Computed values

HSE06@PBE gives a two-dimensional structure of monoclinic NbSeSBr2 [C2/m] (1 layer thick) a calculated electronic band gap of 2.0 eV.